Simulation summary

| Formula | Symmetry | System | Theory | Result |
|---|---|---|---|---|
| LaAc2Bi3Te2 | I4/mmm, tetragonal | - | PBEsol | net moment 0.00 μB/atom |
| CaInCl3 | R-3, rhombohedral | - | HSE06 | calculated band gap 4.31 eV |
| CsYZnTe3 | Cmcm | element: Cs | PBEsol, harmonic | lowest optical phonon at Γ (negative if imaginary) by PBEsol 25 cm⁻¹; highest phonon at Γ without the LO shift by PBEsol 195 cm⁻¹; lowest phonon among the waves that double the cell (negative if imaginary) by PBEsol 11 cm⁻¹; most imaginary phonon (negative, or 0 if there is none) by PBEsol 0 cm⁻¹; top of the phonon spectrum by PBEsol 202 cm⁻¹; mean phonon frequency by PBEsol 98 cm⁻¹ |
| TlPb3Se3F | P3m1, trigonal | - | rev-vdW-DF2 | volume 27.6 Å³/atom |
| CaAl2O4 | P21, monoclinic | - | r²SCAN | electronic permittivity 2.77; lowest optical vibration 90 cm⁻¹; highest vibration at Γ, with the longitudinal shift 941 cm⁻¹; polar coupling factor 1/ε∞ − 1/ε0 0.246 |
| KSnSb | P3m1, trigonal | - | HSE06 | calculated least direct gap 0.73 eV |
| Li2CrMoO4 | Imma, orthorhombic | - | r²SCAN+U | calculated band gap 2.79 eV |
| antiperovskite Ca3PbO | - | - | r²SCAN | density 5.04 g/cm³; cohesive energy 4.15 eV/atom |
| CsHgCl3 | P4/mbm, tetragonal | - | r²SCAN+rVV10 | calculated band gap 0.81 eV |
| ZnGa2P4 | P21/c, monoclinic | - | r²SCAN | energy of formation -0.41 eV/atom |
| delafossite AgRhO2 | - | - | evGW0 from PBE | least direct gap by evGW0 1.42 eV |
| Cs6HgC48 | P6/mmm | - | r²SCAN | net moment 0.00 μB/atom |